First-principles data

Task: estimate the rev-vdW-DF2 result for CuClI (#11).
Answer: density 5.177 g/cm³, mean distance to the nearest neighbour 2.422 Å, lattice constant a 5.914 Å, lattice constant b 3.851 Å, lattice constant c 6.369 Å and β of the conventional cell 92.64 °

Task: estimate the r2SCAN result for AgCu6Ge (#187).
Answer: density 9.207 g/cm³, mean distance to the nearest neighbour 2.576 Å, lattice constant a 5.236 Å, lattice constant c 4.267 Å and mean distance from the Ag site to its 12 nearest neighbours 2.631 Å

Q: What does r2SCAN give for NbSe (#63)?
A: The density is 8.013 g/cm³, the mean distance to the nearest neighbour is 2.641 Å, the lattice constant a is 3.427 Å, the lattice constant b is 5.944 Å, the lattice constant c is 6.994 Å and the mean distance from the Nb site to its 6 nearest neighbours is 2.642 Å.

Q: What does PBEsol give for Ba2SrSn3O9 (#123)?
A: The density is 6.904 g/cm³, the mean distance to the nearest neighbour is 2.216 Å, the lattice constant a is 4.105 Å, the lattice constant c is 12.31 Å and the mean distance from the Sn site to its 6 nearest neighbours is 2.052 Å.

Q: What does r2SCAN give for Sn6Cd2TeSe7 (I4/mmm)?
A: The density is 6.253 g/cm³, the mean distance to the nearest neighbour is 2.950 Å, the lattice constant a is 5.981 Å, the lattice constant c is 24.02 Å and the mean distance from the Cd site to its 6 nearest neighbours is 2.975 Å.

Task: estimate the r2SCAN result for ordered Mg0.4Hg0.2Zn0.4Te (#119).
Answer: density 5.296 g/cm³, mean distance to the nearest neighbour 2.721 Å, lattice constant a 4.475 Å, lattice constant c 31.87 Å and mean distance from the Te site to its 4 nearest neighbours 2.749 Å

Q: What does r2SCAN give for Hf3Sn (#63)?
A: The density is 12.71 g/cm³, the mean distance to the nearest neighbour is 3.032 Å, the lattice constant a is 6.115 Å, the lattice constant b is 11.04 Å, the lattice constant c is 5.065 Å and the mean distance from the Hf site to its 12 nearest neighbours is 3.118 Å.

Q: What does r²SCAN+D3(BJ) give for ordered HgSe0.75S0.25 (#2)?
A: The density is 8.305 g/cm³, the mean distance to the nearest neighbour is 2.457 Å, the lattice constant a is 7.892 Å, the lattice constant b is 7.899 Å and the lattice constant c is 8.624 Å.

Task: estimate the r2SCAN result for Ba4Hf3Se10 (I4/mmm).
Answer: density 6.188 g/cm³, mean distance to the nearest neighbour 2.796 Å, lattice constant a 5.207 Å and mean distance from the Hf site to its 6 nearest neighbours 2.619 Å

Q: What does r2SCAN give for Ir2CoRuSi2 (#156)?
A: The density is 12.90 g/cm³, the mean distance to the nearest neighbour is 2.413 Å, the lattice constant a is 4.028 Å, the lattice constant c is 11.00 Å and the mean distance from the Ru site to its first shell of neighbours is 2.728 Å.

Task: estimate the PBEsol result for Sc3Co2Zn (P4/mmm).
Answer: density 5.604 g/cm³, mean distance to the nearest neighbour 2.691 Å, lattice constant a 3.102 Å, lattice constant c 9.794 Å and mean distance from the Sc site to its first shell of neighbours 2.878 Å

Q: What does r²SCAN+rVV10 give for CdInN (P4/nmm)?
A: The density is 7.778 g/cm³, the mean distance to the nearest neighbour is 2.200 Å, the lattice constant a is 3.458 Å, the lattice constant c is 8.613 Å and the mean distance from the Cd site to its 5 nearest neighbours is 2.450 Å.

Task: estimate the r2SCAN result for Mg3Zr2TaZn3Sn3 (#2) (P-1 order with 44% unlike pairs).
Answer: density 7.193 g/cm³, mean distance to the nearest neighbour 2.935 Å, lattice constant a 6.057 Å, lattice constant b 9.316 Å and lattice constant c 9.536 Å

Q: What does r2SCAN give for Pb3TaZr2O9 (#164)?
A: The density is 8.868 g/cm³, the mean distance to the nearest neighbour is 2.199 Å, the lattice constant a is 5.841 Å, the lattice constant c is 7.155 Å and the mean distance from the Zr site to its 6 nearest neighbours is 2.099 Å.

Task: estimate the r2SCAN result for ordered Cd0.8Hg0.2Se (#139).
Answer: density 7.475 g/cm³, mean distance to the nearest neighbour 2.836 Å, lattice constant a 4.015 Å, lattice constant c 28.81 Å and mean distance from the Cd site to its 6 nearest neighbours 2.848 Å

Task: estimate the PBEsol result for VFeCu4 (#65) (remark: doubtful).
Answer: density 8.783 g/cm³, mean distance to the nearest neighbour 2.434 Å, lattice constant a 3.452 Å, lattice constant b 11.52 Å, lattice constant c 3.433 Å and mean distance from the Cu site to its 12 nearest neighbours 2.528 Å